Within HSE06 hybrid DFT, Ca2AuGa3 (Cm) is found to have a bulk modulus of 59 GPa.